Within DFT (r2SCAN), LaEuSi$_{4}$ [I-4m2] is found to have a volume of 21.4 Å³/atom.

Within DFT-PBE, Ta$_{3}$W$_{4}$Al [I4/mmm] is found to have a formation energy of 0.01 eV/atom.

Li2MnCl4 [Fd-3m] was studied in r2SCAN+U, where its density equals 2.41 g/cm³ and its energy above competing phases equals 28 meV/atom.

Within DFT-PBE, Na$_{3}$AuS$_{2}$ [R-3c] is found to have a formation energy of -0.92 eV/atom.